First-principles data

r2SCAN meta-GGA gives LiPb2ReO6 (#225) a volume of 12.4 Å³/atom.